Computed values

[r2SCAN] monoclinic ordered Sn0.25Si0.75S2 (C2, #5), [010]–[001] shear strain: +5.4% (remark: doubtful): directional harmonic mean hole mass ⟨1/mh*⟩⁻¹ = 0.960 m0
[PET-OMat-S (machine-learned potential)] MgCu2SnTe4 (I-4): bulk modulus B = 42 GPa
[PBE] trigonal ordered InP0.25As0.25Sb0.5 (P3m1, #156): elastic tensor component C44 = 18.10 GPa, Poisson's ratio (Voigt–Reuss–Hill average) = 0.291, empirical-model Hv = 3.146 GPa, polycrystalline longitudinal elastic wave velocity vl = 3.698 km s⁻¹, S-wave velocity of the polycrystalline material = 2.007 km s⁻¹, Debye temperature from elastic constants = 209.0 K
[GFN1-xTB (tight binding)] rock-salt PbTe (Fm-3m), -0.75% uniaxial strain along [111]: strain energy Es = 0.235 meV/atom, uniaxial stress (tension positive) = -0.303 GPa